First-principles data

Compound & System & Method & Remark & Result \\
\hline
organosilicate glass (SiCOH) with one methyl group to each Si (modelled as Si22C22O33H66) & one NH3 molecule, at one cell's lowest site, centred 2.51 Å from the nearest atom of the undisturbed glass, closest contact H to O 2.35 Å, at rest & r2SCAN+rVV10 & the glass is a bond-switching model & harmonic vibrational frequency of the guest's 7th highest mode with the glass atoms frozen 330 cm⁻¹; harmonic vibrational frequency of the guest's 8th highest mode with the glass atoms frozen 250 cm⁻¹; harmonic vibrational frequency of the guest's 9th highest mode with the glass atoms frozen 220 cm⁻¹; harmonic vibrational frequency of the guest's 10th highest mode with the glass atoms frozen 130 cm⁻¹; harmonic vibrational frequency of the guest's 11th highest mode with the glass atoms frozen 100 cm⁻¹; harmonic vibrational frequency of the guest's 12th highest mode with the glass atoms frozen 90 cm⁻¹ \\
amorphous Si2N2O & one He atom, at one cell's lowest site, centred 2.48 Å from the nearest atom of the undisturbed glass, closest contact He to O 2.50 Å, at rest & r2SCAN+rVV10 & a learned potential made the glass & harmonic vibrational frequency of the guest's highest mode with the glass atoms frozen 330 cm⁻¹; 2nd highest harmonic eigenfrequency of the guest with the glass immobilised 240 cm⁻¹; rigid-host harmonic frequency ω of guest mode 3 (in descending order of frequency) 100 cm⁻¹ \\
amorphous hydrogenated silicon carbide (a-SiC:H) containing 42 at.% hydrogen (Si₄₀C₄₄H₆₀ model) & one NO molecule, static structure, most stable location in one simulation box, center-to-nearest-atom distance in undisturbed glass: 2.11 Å, shortest contact: N···H 1.88 Å & r2SCAN+rVV10 & the glass is a bond-switching model; the search can miss sites where the gas takes an electron or reacts & harmonic vibrational frequency of the guest's highest mode with the glass atoms frozen 1830 cm⁻¹; 2nd highest harmonic eigenfrequency of the guest with the glass immobilised 270 cm⁻¹; rigid-host harmonic frequency ω of guest mode 3 (in descending order of frequency) 170 cm⁻¹; harmonic vibrational frequency of the guest's 4th highest mode with the glass atoms frozen 120 cm⁻¹; harmonic vibrational frequency of the guest's 5th highest mode with the glass atoms frozen 100 cm⁻¹; harmonic vibrational frequency of the guest's 6th highest mode with the glass atoms frozen 70 cm⁻¹ \\
amorphous SiO2 of low density & one NH3 molecule, at one cell's bottleneck, in a ring of 9 Si and 9 O atoms, centred 2.26 Å from the nearest atom of the undisturbed glass, closest contact H to O 2.16 Å, at the transition state & r2SCAN+rVV10 & the glass is a bond-switching model; a lower path may be missing & harmonic vibrational frequency of the guest's 7th highest mode with the glass atoms frozen 390 cm⁻¹; harmonic vibrational frequency of the guest's 8th highest mode with the glass atoms frozen 360 cm⁻¹; harmonic vibrational frequency of the guest's 9th highest mode with the glass atoms frozen 310 cm⁻¹; harmonic vibrational frequency of the guest's 10th highest mode with the glass atoms frozen 230 cm⁻¹; harmonic vibrational frequency of the guest's 11th highest mode with the glass atoms frozen 190 cm⁻¹ \\
H-free amorphous silicon oxycarbide with 9 at.% C (Si₄₂C₁₀O₆₄ model) & one H2O molecule, static structure, most stable location in one simulation box, center-to-nearest-atom distance in undisturbed glass: 2.31 Å, shortest contact: H···O 1.82 Å & r2SCAN+rVV10 & the glass is a bond-switching model; for the intact gas, which may also react with the glass & harmonic vibrational frequency of the guest's highest mode with the glass atoms frozen 3610 cm⁻¹; 2nd highest harmonic eigenfrequency of the guest with the glass immobilised 3450 cm⁻¹; rigid-host harmonic frequency ω of guest mode 3 (in descending order of frequency) 1590 cm⁻¹; harmonic vibrational frequency of the guest's 4th highest mode with the glass atoms frozen 850 cm⁻¹; harmonic vibrational frequency of the guest's 5th highest mode with the glass atoms frozen 730 cm⁻¹; harmonic vibrational frequency of the guest's 6th highest mode with the glass atoms frozen 470 cm⁻¹ \\
borophosphosilicate glass with three B and two P to 14 Si (modelled as Si28B6P4O75) & one NH3 molecule, at one cell's bottleneck, in a ring of 7 Si, 1 B, 1 P and 9 O atoms, centred 2.09 Å from the nearest atom of the undisturbed glass, closest contact H to O 2.24 Å, at the transition state & r2SCAN+rVV10 & the glass is a bond-switching model; a lower path may be missing & harmonic vibrational frequency of the guest's 7th highest mode with the glass atoms frozen 530 cm⁻¹; harmonic vibrational frequency of the guest's 8th highest mode with the glass atoms frozen 420 cm⁻¹; harmonic vibrational frequency of the guest's 9th highest mode with the glass atoms frozen 300 cm⁻¹; harmonic vibrational frequency of the guest's 10th highest mode with the glass atoms frozen 240 cm⁻¹; harmonic vibrational frequency of the guest's 11th highest mode with the glass atoms frozen 170 cm⁻¹ \\
hydrogenated amorphous silicon, with 10% H (modelled as H12Si108) & one NO molecule, at one cell's lowest site, centred 2.74 Å from the nearest atom of the undisturbed glass, closest contact O to H 2.59 Å, at rest & r2SCAN+rVV10 & a learned potential made the glass; the search can miss sites where the gas takes an electron or reacts; for the intact gas, which may also react with the glass & harmonic vibrational frequency of the guest's highest mode with the glass atoms frozen 1840 cm⁻¹; 2nd highest harmonic eigenfrequency of the guest with the glass immobilised 140 cm⁻¹; rigid-host harmonic frequency ω of guest mode 3 (in descending order of frequency) 100 cm⁻¹; harmonic vibrational frequency of the guest's 4th highest mode with the glass atoms frozen 90 cm⁻¹; harmonic vibrational frequency of the guest's 5th highest mode with the glass atoms frozen 60 cm⁻¹; harmonic vibrational frequency of the guest's 6th highest mode with the glass atoms frozen 50 cm⁻¹ \\
amorphous HfO2 & one N2 molecule, at one cell's bottleneck, centred 1.35 Å from the nearest atom of the undisturbed glass, closest contact N to O 2.12 Å, at the transition state & r2SCAN+rVV10 & a learned potential made the glass; bonds of the glass change; for the intact gas, which may also react with the glass; the gas reacts beyond the saddle; a lower path may be missing & harmonic vibrational frequency of the guest's highest mode with the glass atoms frozen 2150 cm⁻¹; 2nd highest harmonic eigenfrequency of the guest with the glass immobilised 550 cm⁻¹; rigid-host harmonic frequency ω of guest mode 3 (in descending order of frequency) 460 cm⁻¹; harmonic vibrational frequency of the guest's 4th highest mode with the glass atoms frozen 370 cm⁻¹; harmonic vibrational frequency of the guest's 5th highest mode with the glass atoms frozen 260 cm⁻¹ \\